Ca₃(BO₃)P [P6₃/mmc] by r2SCAN's bands fitted to HSE06's (with spin-orbit coupling) -> HSE06 band gap of the underlying bands, including spin–orbit coupling 3.35 eV
Tc3Co4Si [I4/mmm] by r2SCAN -> theoretical density 9.48 g/cm³, E_compound − E_competing phases 171 meV per atom, cohesive energy per atom 5.27 eV/atom, density of states at the Fermi energy 0.41 per eV per atom
Mo5Mn [P4/mmm], (210) surface by r2SCAN -> γ_surf 3.04 J m-2
Er₄GeTe₃ [Cmmm] by r2SCAN -> formation energy -1.46 eV/atom
K₂PbIn₂O₆ [C2/m] by r2SCAN's bands fitted to HSE06's (with spin-orbit coupling) -> HSE06 band gap of the underlying bands, including spin–orbit coupling 3.11 eV
Ti₂O(PO₄)₂ [C2/m] by DD-r2SCANH -> theoretical bandgap 5.16 eV
Fe₅Al₆ [Immm] by r2SCAN+rVV10 -> largest atom-resolved magnetic moment 2.46 Bohr magnetons, saturation magnetic polarisation Js 0.00 T, Fermi-level spin polarization magnitude 0.00 %, energy advantage of parallel spin alignment over the best alternative arrangement -17 meV per magnetic atom
ordered AlSb₀.₂₅P₀.₇₅ (210) surface [P4̄3m] by r2SCAN (remark: may be polar) -> γ_surf 1.17 J m-2
TiNbO₄ [Cmmm] by r2SCAN -> absolute reflectance anisotropy between polarizations at 633 nm 7 points, avg. imaginary dielectric constant from band-to-band transitions (800–2500 nm) 3.8, mean absorption cross section per unit volume of a small sphere in water at wavelengths from 700 to 1350 nm 24.8 μm² per μm³, mean absorption cross section per unit volume of a small sphere in water at wavelengths from 400 to 700 nm 1.5 μm² per μm³
Li3MgNi4O8 [R-3m] by r2SCAN -> net magnetic moment μ 0.31 μ_B/atom
TiTa₃C₄ [Pm3̄m] by r2SCAN -> net magnetic moment μ 0.00 μ_B/atom
fcc Ni by r2SCAN -> rigidity modulus 108 GPa, Young modulus 279 GPa [expt.: shear modulus = 77 GPa (annealed), Young's modulus = 207 GPa (fcc, average)]